Computed values

Formula & Symmetry & System & Functional & Remark & Result \\
\hline
As_Ga centre near the interface of HfO$_2$-capped GaAs(110) & - & d = 4.9 Å from interface 2 into GaAs, bottom (110) face of GaAs facing HfO$_2$, 4-fold As coordination & r2SCAN & one site in one model; a metastable level in HSE06; the same calculation in HSE06 missed its lab check & E(-1/-2) − E$_V$, with E$_V$ of GaAs 0.72 eV \\
α-cristobalite SiO$_2$(101) with a single-silanol density of 4.9 nm⁻² & - & band of the O-H stretch of weakly hydrogen-bonded OH bonded to Si (one mode per cell) at the reacting site after the step O-HfCl3* + MeNH2 → O-HfCl2(NHMe)* + HCl (earlier: HfCl4 binds at O-H and loses Cl as HCl), in-plane cell area of 1.6 nm² & PBEsol & not checked against measurements; another conformer than in r2SCAN+rVV10; the product may have lower forms & IR intensity per cell with the field normal to the surface 73 km/mol \\
amorphous Ga-Zn mixed oxide with a molar Ga-to-Zn ratio of 1:2 & - & Zn atom (bonded to 4 O; 3.76 Å from the defect) at an O vacancy with one H 2.6 Å away (charge -1; as H on metal; the missing O was bonded to 4 Zn; the metals nearest to the vacant site are Zn at 1.5 Å, Zn at 1.6 Å, Zn at 1.8 Å, Zn at 2.1 Å and Zn at 3.5 Å) & r2SCAN & not checked against measurements; a learned potential made the glass; metals trap two of the electrons, and in HSE06 such forms are almost never as stable as charge +1; without the cell's charged background, about 0.2 eV higher per unit of positive charge; with the core hole its sign may differ & initial-state ΔBE(Zn 1s) vs. the Zn mean in the defect-free film -0.16 eV; initial-state Zn 1s core-level binding energy shift relative to the same atom in the defect-free structure -0.15 eV \\
gas-phase ligand exchange NbH3Cp2 + Zn(C2H5)2 → NbH2(C2H5)Cp2 + ZnH(C2H5) & - & - & r²SCAN-D4//ωB97X-D3(BJ) & not checked against measurements & ΔH of reaction at 298 K 48.1 kJ/mol \\
AlNi & No. 221 & suspended (110)-oriented film, 5.06 nm in thickness,, 25-layer slab at 300 K, current in the [1$\bar{1}$0] direction & PBEsol on rescaled r²SCAN geometries & not checked against measurements & ballistic-limit G/W 58.9 G₀/nm; specific ballistic conductance G$_b$/A 0.901 ×10¹⁵ S/m²; specific ballistic conductance (G/A) divided by its bulk value 0.874; CRTA conductivity divided by the bulk value at identical τ 0.794 \\
hydroxylated wurtzite ZnO(0001), with 5.6 bridging OH per nm² & - & C atom (bonded to 2 H and C, and to O of the surface) of intact adsorbed C2H4, coverage 0.92 per nm² & HSE06 ΔSCF on r²SCAN+rVV10 geometries & not checked against measurements; the slab has an unscreened polarization field; a bond of the surface opens & C 1s binding energy shift relative to C bonded to 2 H and C in gas-phase C$_2$H$_4$ -1.42 eV \\
AlAs & F-43m & under a constant hydrostatic tension of 2 GPa, in tension along [111], other stresses relaxed, stress and strain counted from the hydrostatic state & r2SCAN & - & smallest aluminum–arsenic separation at maximum stress between atoms that were neighbours at zero strain 2.5 Å; largest separation of initially neighbouring aluminum and arsenic atoms at the highest stress reached 2.85 Å \\
clean Cu$_2$O(111) surface & - & C atom (in C13H17HfO; bonded to 3 H and O) of reacted Hf(MeCp)2Me(OMe) (split into C13H17HfO (on O) and CH3 (on Cu)), coverage 0.81 × 10¹⁴ cm⁻² & r²SCAN ΔSCF on r²SCAN+rVV10 geometries & not checked against measurements; another termination may be more stable; the surface is metastable, as it has a lower form; includes a rearrangement of the slab; other products may be lower & core-level C 1s binding-energy shift (relative to C bonded to 3 H and O in gaseous Hf(MeCp)2Me(OMe)) -0.32 eV; initial-state part of the C 1s shift (relative to C bonded to 3 H and O in gaseous Hf(MeCp)2Me(OMe)) 1.16 eV; final-state (screening) part of the C 1s shift (relative to C bonded to 3 H and O in gaseous Hf(MeCp)2Me(OMe)) -1.48 eV \\
monoclinic HfO$_2$ & No. 14 & pair made of a lutetium dopant on a hafnium site and a tin dopant on a hafnium site, charge 0, spin 1/2, about C1 symmetry, nucleus: O with 3 Hf at 2.05 to 2.13 Å, 2.76 Å from the atom with the most spin & PBEsol on HSE06 geometries & - & isotropic ¹⁷O hyperfine constant A$_{iso}$ -2.22 MHz; anisotropic ¹⁷O hyperfine coupling constant b (A∥ = a + 2b) -5.95 MHz; spin density integrated over the atom's Voronoi cell 0.037 electrons \\
diamond (C) & - & nitrogen interstitial, charge 0, C2v symmetry, local vibrational mode: the 2nd highest of 2 & RPBE at r²SCAN's lattice & - & harmonic wavenumber 1460 cm⁻¹ \\
gaseous InH3(OMe2) & - & name: (dimethyl ether)trihydridoindium & G0W0@ωB97X-D3(BJ)//ωB97X-D3(BJ) & not checked against measurements & E$_B$ of occupied level 8 (numbered from the HOMO, degenerate levels grouped) 17.5 eV; E$_B$ of occupied level 9 (numbered from the HOMO, degenerate levels grouped) 22.2 eV; E$_B$ of occupied level 10 (numbered from the HOMO, degenerate levels grouped) 23.6 eV; E$_B$ of occupied level 11 (numbered from the HOMO, degenerate levels grouped) 24.5 eV; E$_B$ of occupied level 12 (numbered from the HOMO, degenerate levels grouped) 33.1 eV \\
the reaction chd* → cyclo[CH2CHCHCHCHCH]* + H* on Ru(0001) precovered with 1.3 PhEt per nm² & - & 1.59 nm² cell, PhEt: ethylbenzene, chd: 1,3-cyclohexadiene & r²SCAN+rVV10//rev-vdW-DF2 & the same calculation in rev-vdW-DF2 missed its lab check on clean surfaces' barriers; the clean surface's cell may differ in width; the top lies below the separated reactants or products & TS energy shift, covered minus clean surface, gas-referenced 0.48 eV \\
2H-AlN & - & pair made of a boron dopant on an aluminum site and the nitrogen vacancy, net spin moment: 1 μB for charge +2, 0 μB for charge +1 & HISS & this method missed its lab check & (+2/+1) charge transition level above the VBM 1.99 eV; (+2/+1) charge transition level below the CBM 4.63 eV \\
amorphous Si4O5N2 & - & reaction Si-O + H2 → Si-H + H-O of one molecule with one Si-O bond, at one 1.63 Å bond picked as typical, with the attacked Si bonded to 2 O and 2 N, and the leaving O to 2 Si at an angle of 152° to the bond & transition-state theory on r²SCAN+rVV10 & not checked against measurements; a learned potential made the glass; the highest of 2 saddles; no tunnelling or back reaction & log10 of the pre-exponential factor in s⁻¹ at 900 °C, including the zero-point contribution 8.5 \\
SiGe (F-43m) with Cd replacing 1.56% of the Ge atoms (3.7×10²⁰ cm⁻³) & - & periodically doped ordered alloy, neutral impurities, r2SCAN cell parameters from before doping, excluding SOC & LAK on r²SCAN geometries & not checked against measurements; its carriers are neither clearly free nor bound; the valence band edge is ill-defined & doping-induced valence-band-edge shift ΔE$_v$ for the lowest split component (minority spin) -0.229 eV; share of the valence-band-edge spectral weight in its lowest-energy split component (minority spin) 50 %; change in energy with doping of the next-to-lowest level split from the top of the valence band, for minority spin 0.376 eV; minority-spin spectral weight of the second-lowest VBM sublevel 48 % \\
ordered Mg$_{0.75}$Cd$_{0.25}$Te & No. 215 & platinum interstitial, atomically ordered alloy & DD-RSH-CAM & a lower state may be missing; this method missed its lab check on levels & zero-phonon line for electron capture in charge state +1 2.46 eV; Franck-Condon shift d$_{FC}$ for capture of an electron by a center of charge +1 0.41 eV; ⟨ħω⟩ (e⁻ capture, initial q = +1) 22 meV; Huang–Rhys factor (lower bound) for electron capture in the +1 charge state 19.1; classical activation energy for non-radiative electron capture by a centre of charge +1 2.52 eV; PL peak position for radiative electron capture by the +1 charge state 2.04 eV \\
pristine RuAl(110) & - & ordered monolayer of the thiol C11H22S (R-SH → RS* + ½ H2, R = undec-10-enyl), coverage 3.99 molecules nm⁻², 1 per surface cell & r²SCAN+rVV10 on rev-vdW-DF2 geometries & this kind of calculation missed its lab check; r2SCAN+rVV10's magnetism here may be an artefact; such changes were mostly too negative & work function shift ΔΦ on coating -0.96 eV \\
amorphous In-Ga mixed oxide with a molar In-to-Ga ratio of 2:1 & - & O atom (bonded to 2 In and 1 Ga; 2.90 Å from the defect) at an O vacancy holding one H (charge +1; as H on metal; the missing O was bonded to 2 In and 1 Ga; nearest metals Ga at 1.9 Å, In at 2.1 Å, In at 2.7 Å, In at 3.3 Å and In at 3.5 Å) & HSE06 on r²SCAN geometries & such values missed their lab check; a learned potential made the glass & nuclear quadrupole coupling constant C_Q of ¹⁷O 4.89 MHz \\
Si2N2O & Cmc21 & B on Si's site next to N on O's site, in its lowest form at each charge & HSE06 & not checked against measurements & (+1/0) charge transition level above the VBM 0.87 eV; pressure dependence of the (+1/0) level above E$_V$, d(E$_T$ − E$_V$)/dP -24 meV/GPa; d(E$_C$ − E$_T$)/dp, +1/0 level 82 meV/GPa \\
surface reaction MoCl$_5$* → MoCl$_4$* + Cl* on silicon-terminated tetragonal MoSi$_2$(112) precovered with 6.5 CH$_3$/nm² & - & in-plane cell area 1.24 nm² & harmonic transition-state theory on optB88-vdW//rev-vdW-DF2 & the same calculation in rev-vdW-DF2 missed its lab check on clean surfaces' barriers; the layer has a lower arrangement that the search missed; the surface itself rearranges; may include a further rebuilding of the surface; any barrier to entering the layer is left out; may be too fast, as any rise to the separated fragments isn't counted & base-10 logarithm of the reaction probability per incident gas molecule at 300 °C, if not blocked by the layer 0.0 \\
IrCl(CO)$_3$* → IrCl(CO)$_2$* + CO* on Ir(111) precovered with 7.8 Si atoms/nm² & - & in-plane cell area 1.03 nm² & harmonic transition-state theory on rev-vdW-DF2 & this method missed its lab check on clean surfaces' barriers; a bond is so stretched that an adsorbate may be little more than its pieces; it may split as it lands; the barrier may be far too high, as the path may not begin at the reactant's lowest pose; only an estimate, as no saddle converged; may be too fast, as any rise to the separated fragments isn't counted & log10 of the rate constant of the forward reaction in s⁻¹ at 200 °C 6.3; log10 of the rate constant of the forward reaction in s⁻¹ at 300 °C 7.5; log10 of the rate constant of the forward reaction in s⁻¹ at 400 °C 8.3 \\
Si$_2$H$_6$* → SiH$_3$SiH$_2$* + H* on O-precovered, Si-terminated Mo$_3$Si(110) (17.0 O/nm²) & - & in-plane cell area 1.35 nm² & rev-vdW-DF2 & this method missed its lab check on clean surfaces' barriers; the layer has a lower arrangement that the search missed; the barrier may be too high, as the path starts above the reactants' lowest state; the surface itself rearranges; counts from the reactant's rearranged layer; the top may be too high, as its layer is in a higher form than the reactant's; the search may have missed a lower arrangement of the layer; may include a further rebuilding of the surface & transition-state energy referenced to the vapour-phase reactant 3.68 eV \\
MgZnO$_2$, Pmc2₁ phase, with 6.25% of Zn replaced by Sn (1.3 × 10^21 cm^-3) & - & periodically doped ordered alloy, neutral impurities, r2SCAN cell parameters from before doping, excluding SOC & HSE06 on r²SCAN geometries & not checked against measurements; the conduction band edge is ill-defined & doping-induced energy shift of the bottom level of the split CB edge manifold -1.948 eV; spectral weight of the lowest sublevel of the split CBM 31 %; ΔE of the second-lowest split CBM level (doped minus undoped) 0.547 eV; spectral weight of the second-lowest level of the split conduction band edge 67 % \\
amorphous In-Zn mixed oxide with a molar In-to-Zn ratio of 1:3 & - & In atom (bonded to 5 O; to 6 O without the defect; 3.78 Å from the defect) at interstitial H (charge +1; as a hydroxyl; nearest metals Zn at 2.4 Å, Zn at 2.5 Å, In at 2.6 Å, In at 2.9 Å and Zn at 2.9 Å) & LAK on r²SCAN geometries & such values missed their lab check, which had only other elements; a learned potential made the glass; includes a lasting rearrangement of the glass & ¹¹⁵In nuclear quadrupole coupling constant (C_Q) 271 MHz \\
hexagonal La$_2$O$_3$ & - & titanium dopant on a lanthanum site, charge +2, spin 1/2, about Cs symmetry, nucleus: La with 7 O at 2.35 to 2.83 Å, 4.98 Å from the atom with the most spin, mean of 2 alike & r²SCAN on HSE06 geometries & the isotropic part lacks core polarization & A$_{iso}$(¹³⁹La) 2.66 MHz; b(¹³⁹La) (A∥ = a$_{iso}$ + 2b) 1.28 MHz \\
hexagonal GeO$_2$ & - & manganese dopant on a germanium site & HSE06 & - & closest manganese–oxygen distance, charge state -2 2.00 Å; distance of the Mn atom from the lattice site, charge -2 0.20 Å \\
oxygen vacancy in amorphous SnO$_2$ & - & averaged across sites & HSE06 (relaxed in HSE06) & a learned potential made the glass; not checked against measurements; the RPA puts such levels lower in energy; some of its traps are shallow in r2SCAN, and may ionise in a larger cell; at some sites another trap is over 1 eV lower & (+2/0) charge transition level below the CBM -0.70 eV; energy of the conduction band minimum relative to the (+2/0) transition level, after any downhill hop at each charge -0.80 eV; thermodynamic +2/0 transition level measured down from the CBM, both charges on a single site -0.37 eV \\
*MoO$_2$I$_2$ → *MoOI$_2$ + *O on NH*-precovered Mo(321), 12.6 NH* nm⁻² & - & in-plane cell area 1.11 nm² & rev-vdW-DF2 & this method missed its lab check on clean surfaces' barriers; the barrier may be too high, as the path starts above the reactants' lowest state; the layer rearranges into a higher form than its reference, and a lower one may exist & transition-state energy referenced to the vapour-phase reactant -3.03 eV; TS energy shift, covered minus clean surface, gas-referenced 3.84 eV \\
Al2O3 on Si(001) & - & Al atom (bonded to 5 O at 1.82 to 1.92 Å; 1.9 Å from the defect's centre; 4.9 Å into the amorphous Al2O3 from the interface) at an O vacancy (charge +2; 4.3 Å into the amorphous Al2O3 from the interface) in a stack & r²SCAN ΔSCF on HSE06 geometries & atoms' shifts narrowly missed their lab check; one small model of the interface; includes a wider rearrangement of the stack; an unsure alignment; the frozen core made Al's shifts 12% off in test molecules & Al 2p chemical shift from the average binding energy in the bulk-like region of the amorphous Al$_2$O$_3$ in the absence of the defect 0.35 eV \\
amorphous In-Zn oxide (In:Zn = 5:1) & - & O atom (bonded to 4 In; 2.41 Å from the defect) at interstitial H (charge -1; as H on metal; nearest metals In at 1.9 Å, In at 2.0 Å, In at 2.9 Å, Zn at 3.1 Å and Zn at 3.4 Å) & r2SCAN & such values missed their lab check; a learned potential made the glass; usually not the lowest form at this charge; the sign means little, as η is near 1 & nuclear quadrupole coupling constant C_Q of ¹⁷O 0.88 MHz; EFG tensor asymmetry 0.91 \\
elementary step *CH$_2$CNH → *CH$_2$CN + *H on the Ni/Si-terminated (010) facet of NiSi in the cell setting with b < a < c & - & - & RPBE//rev-vdW-DF2 & - & E$_a$ from the adsorbed reactant 1.38 eV; transition-state energy referenced to the vapour-phase reactant -0.54 eV \\
RuTi & No. 221 & zirconium impurity atoms dissolved, chemical potentials bounded by the elemental phases or spontaneous vacancy formation, competing compounds not considered & RPBE on r²SCAN geometries & the same calculation in r2SCAN missed its lab check; this route is in doubt & activation energy for Ti-vacancy-mediated diffusion at equilibrium under Ru-rich conditions, referenced to the most stable site 4.20 eV; Ti-rich equilibrium activation enthalpy of diffusion via V_Ti, with its most stable site as the zero of energy 5.68 eV \\